1. gaseous BCl3(NCMe), NCMe: acetonitrile: PBE0-D3(BJ) dipole moment 9.49 D, HOMO energy -7.71 eV, theoretical HOMO-LUMO gap 6.25 eV, zero-point energy 145.6 kJ/mol, standard entropy at 298 K 383 J/(mol K), harmonic wavenumber of the strongest infrared band 794 cm-1
2. clean (0001) facet of α-phase Al₂O₃, ordered monolayer of the carboxylic acid C12H24O3 (R-COOH → RCOO* + H*, R = 11-hydroxyundecyl, H* on a surface anion), 5.11 molecules per nm², 1 per cell: r2SCAN+rVV10 on rev-vdW-DF2 geometries (remark: this kind of calculation missed its lab check; such changes were mostly too negative) change in work function on coating (the step in the vacuum level, with no band bending) -1.16 eV
3. Cu2O(100) with 5.6 bridging OH per nm² (a model of copper's native oxide), reaction Ru(acac)2(CO)2 → Ru(acac)2(CO)* + CO (Ru(acac)2(CO)2 = bis(acetylacetonato)dicarbonylruthenium), 1.43 nm² cell: HSE06-D3(BJ)//r2SCAN+rVV10 (remark: r2SCAN+rVV10 missed its lab check on barriers) activation barrier (from the adsorbed state) 1.72 eV, transition-state energy (relative to the separated reactants) 0.52 eV
4. amorphous In-Ga-Zn oxide (In:Ga:Zn = 2:3:1), O atom (bonded to 1 In and 2 Ga at 1.86 to 2.21 Å), defect-free, quenched sample 2: r²SCAN (remark: such values missed their lab check; a learned potential made the glass) quadrupole coupling C_Q of ¹⁷O 4.89 MHz, field-gradient asymmetry η 0.27
5. bare Si(100), with buckled dimers (p(2×2)), Cl atom (in ClH2Si; bonded to Si) of reacted SiH2Cl2 (split into ClH2Si (on Si) and Cl (on Si)), coverage 0.85 per nm²: r2SCAN on r2SCAN+rVV10 geometries (remark: other products may be lower) Bader charge of Cl (ground state) -0.77 e, Bader charge of Cl (with the core hole, counting its charge) -0.01 e, adsorbate's gain of Bader electrons with the core hole (which overstates the charge transfer) 0.52
6. atomic H adsorbed on Ir(111) precovered with 2.5 (MeCp) per nm², 1.61 nm² cell: r2SCAN+rVV10//rev-vdW-DF2 (remark: the same calculation in rev-vdW-DF2 missed its lab check on clean surfaces) formation energy (against H2(g)) -0.57 eV
7. two-atom system of uncharged W and Hg in free space, lowest electronic state found, relative to the separate atoms: scalar-relativistic r2SCAN (remark: not checked against measurements) interaction energy (0.45 Å apart) 7790.0 eV, interaction energy (0.5 Å apart) 5446.3 eV, interaction energy (0.6 Å apart) 2785.0 eV, interaction energy (0.7 Å apart) 1541.4 eV, interaction energy (0.8 Å apart) 891.4 eV, interaction energy (0.9 Å apart) 532.9 eV
8. short-circuited W(110)/Pca2_1-Hf₀.₅Zr₀.₅O₂(001)/W(110) heterostructure, 8 cation planes thick, ordered alloy, bcc W strained to fit the film, abrupt single-domain model, polarization counted from cubic fluorite, with 1 O removed for each outermost cation at its top interface, polarized away from the top interface: RPBE on r2SCAN+rVV10 geometries (remark: the same calculation in HSE06 missed its lab check) electron barrier (interface that the polarization points away from) 1.34 eV, electron barrier (interface that the polarization points toward) 1.71 eV, hole barrier (interface that the polarization points away from) 2.83 eV, hole barrier (interface that the polarization points toward) 2.46 eV
9. clean NiSi(010) (Pnma setting, b the shortest axis), B atom (in BCl2; bonded to 2 Cl, and to 2 Si of the surface) of reacted BCl3 (split into BCl2 (on Ni and Si) and Cl (on Si)), coverage 0.89 per nm²: r2SCAN ΔSCF on r2SCAN+rVV10 geometries (remark: not checked against measurements; the thin slab distorts; the surface is metastable, as it has a lower form; other products may be lower) core-level B 1s binding-energy shift (relative to B bonded to 3 Cl in gaseous BCl3, after adding the adsorbate-free surface's work function) -5.82 eV, initial-state part of the B 1s shift (relative to B bonded to 3 Cl in gaseous BCl3, after adding the adsorbate-free surface's work function) -2.29 eV, final-state (screening) part of the B 1s shift (relative to B bonded to 3 Cl in gaseous BCl3, after adding the adsorbate-free surface's work function) -3.53 eV
10. reaction Rh(EtCp)(cod)(g) + 9/4 CH3CH2OH(g) → Rh(s) + 9/4 CH2CO(g) + 15/2 C2H4(g), cod: 1,5-cyclooctadiene: CCSD(T) with measured sublimation enthalpies reaction enthalpy at 298 K 7.01 eV
11. 3C-SiC (F-43m), interstitial Au, charge +1, no free-carrier scattering: HSE06 (partly with r2SCAN force constants) + T-matrix and Boltzmann transport (remark: the same calculation in r2SCAN missed its lab check on dopants that give free carriers; the defect's scattering is probably a little low; rough, as it's largely extrapolated to long waves; from a small supercell, whose images affect the defect strongly) lattice thermal conductivity at 300 K (1e21 defects/cm³) 32.2 W/(m K)
12. Hf–O bond cleavage by HCl in the hafnium silicate cluster model HfF₃-OSi(OH)₃ in aqueous solution, 3 further explicit waters, etchant at 1 mol/L, its parts already together, a path on which the metal first binds the new group: PBE0-D3(BJ)/SMD//B3LYP-D4 (remark: this method missed its lab check; includes the metal's uptake of water; the metal may hold too few waters; forms with a further bridge, which can be much lower, were left out) Gibbs energy of the reactant complex relative to the separated reactants (25 °C) -49.9 kJ/mol, Gibbs energy of the first transition state relative to the separated reactants (Hf-Cl forms, 25 °C) -16.6 kJ/mol, Gibbs energy of the intermediate relative to the separated reactants (with the bond whole and a new group other than water on the metal, 25 °C) -56.7 kJ/mol, Gibbs energy of the second transition state relative to the separated reactants (Hf-O breaks, 25 °C) -32.4 kJ/mol, Gibbs energy of the product complex relative to the separated reactants (25 °C) -56.6 kJ/mol